Computed values

compound & symmetry & case & theory & remark & calculated bandgap energy [eV] \\
\hline
Sc5SbTe4 & Immm & on the lattice of Sc5AsTe4 & HSE06 & - & 0.00 \\
K2ScTlCl6 & R3 & R3 order with 20% unlike pairs & HSE06 & - & 5.03 \\
NaFe2BiO6 & R3 & spins alternating (0001) planes & HLE17 & doubtful: the gap is so narrow that the bands may be crossed or inverted & 0.03 \\
tetragonal HfTa$_4$W$_5$ & P4/mmm & +1.2% shear strain between [100] and [001] & MS-B86bl & - & 0.00 \\
tetragonal MnNi$_2$As & P4/mmm & -2.4% biaxial strain in the (001) plane & r2SCAN & - & 0.00 \\
monoclinic AgCd$_2$InSe$_4$ & Cm & - & HSE06 & - & 0.75 \\
Na2UBr6 & Fm-3m & - & HSE06 & doubtful & 0.00 \\
monoclinic SnCd$_7$Se$_4$Te$_4$ & Pm & - & rev-vdW-DF2 & - & 0.00 \\
orthorhombic Rb$_2$PdBrCl$_2$I & Amm2 & - & HSE06 & - & 2.37 \\
orthorhombic KU$_2$Te$_6$ & Immm & +0.75% uniaxial strain along [001] & PBEsol+SOC & - & 0.00 \\
ScBiSb2S3Te3 & Pm & - & HSE06+D3(BJ) & - & 0.82 \\
triclinic C$_4$H$_4$Cl$_2$ & P$\bar{1}$ & at 6 GPa & evGW@r2SCAN & - & 4.58 \\